BEEF-vdW gives Bi substituting for Te (site 3 of 3) in Mg4Zn4S5Te3 (space group P3m1) (1 in 9) (remark: doubtful: it includes the strain energy of another functional's geometry) a ΔE_sub of 2.28 eV.